1. surface-fluorinated (-111)-oriented monoclinic HfO2 (fluorine areal density 18.3 nm⁻²), C atom (bonded to 3 H and C; C-C 1.53 Å; one of 3 alike) of intact adsorbed Hf(NEtMe)4, surface coverage 0.76 nm⁻²: PBEsol ΔSCF on r2SCAN+rVV10 geometries (remark: its lab check passed, but had no case like this; the surface is metastable, as it has a lower form; a bond of the surface opens) C 1s core ionization energy (relative to the vacuum level of the surface with no adsorbate, calibrated using one experimental peak) 290.92 eV
2. hydroxylated α-Al2O3(0001) surface with 15.3 bridging OH groups per nm², C atom (in C12H29N3Ta; bonded to N and 3 C) of the adsorbed product of the step O-H* + Ta(NtBu)(NEt2)3 → O-Ta(NtBu)(NEt2)2* + HNEt2, surface coverage 0.73 nm⁻²: PBEsol ΔSCF on r2SCAN+rVV10 geometries (remark: its lab check passed, but had no case like this; the product may have lower forms) C 1s core ionization energy (relative to the vacuum level of the surface with no adsorbate, calibrated using one experimental peak) 289.86 eV
3. α-cristobalite SiO2(101) surface with 2.4 OSi(CH3)3 and 2.4 OH groups per nm², C atom (in C10H10Ni; bonded to H and 2 C, and to Si of the surface) of reacted NiCp2 (turned into C11H13Ni (with CH3 from the slab, on Si)), surface coverage 0.61 nm⁻²: r2SCAN ΔSCF on r2SCAN+rVV10 geometries (remark: its lab check passed, but had no case like this; one of several forms of this termination; other products may be lower) C 1s core ionization energy (relative to the vacuum level of the surface with no adsorbate, calibrated using one experimental peak) 288.52 eV
4. bare β-Si3N4(0001), C atom (in CHO; bonded to H and O, and to N of the surface) of reacted HCOOH (split into OH (on Si) and CHO (on N and Si)), coverage 0.67 per nm²: PBEsol ΔSCF on r2SCAN+rVV10 geometries (remark: its lab check passed, but had no case like this; the surface is metastable, as it has a lower form; other products may be lower; less sure, as electrons probably drifted into a level that the hole pulls down) C 1s core ionization energy (relative to the vacuum level of the surface with no adsorbate, calibrated using one experimental peak) 293.42 eV